Calculated properties

Task: estimate the DD-r2SCAN result for the (Y_Hf–C_O) defect complex in monoclinic HfO2 (most stable geometry for each charge state) (remark: not checked against measurements).
Answer: relaxation volume ΔV_rel of the +3 charge state, Fermi energy at the valence band edge 5.6 Å^3, ΔV_rel (q = +3, EF = EC) 9.4 Å^3, change in formation energy per unit tensile biaxial strain in the (001) plane for charge state +3 with the Fermi level at the valence band maximum -227 meV/% and linear coefficient of E_f(ε) for uniaxial stress in the [100] direction, ε > 0 in tension, charge state +3, εF at the VBM 12 meV/%

Task: estimate the DD-r2SCAN result for Ge on Ga's site next to N on O's site in beta-Ga2O3 (C2/m) (in its lowest form at each charge) (remark: not checked against measurements).
Answer: relaxation volume ΔV_rel of the +1 charge state, Fermi energy at the valence band edge 1.0 Å^3 and ΔV_rel (q = +1, EF = EC) 8.2 Å^3

Task: estimate the DFT (r2SCAN) result for interstitial I (I_i) diffusion in TiC (Fm-3m) (I on a C site with the C atom pushed out at rest, highest saddle for 3D diffusion, I coordinated by 4 Ti and 4 C, host Ti and C displaced from lattice sites) (remark: rough, from a coarse k-mesh).
Answer: Ω_rel 39.0 Å^3

Task: estimate the DD-r2SCAN result for the (Ga_Si–As_Si) defect complex in quartz (SiO2) (P3221) (most stable geometry for each charge state) (remark: not checked against measurements).
Answer: V_rel (q = 0) 5.2 Å^3, dE_f/dε for biaxial strain in the (001) plane, tension positive, q = 0 -17 meV/%, lowest slope of formation energy vs. tensile strain among defect orientations, uniaxial stress along [100], charge 0 -22 meV/% and rate of change of the formation energy with uniaxial-stress tensile strain along [100], q = 0, highest value over orientations 15 meV/%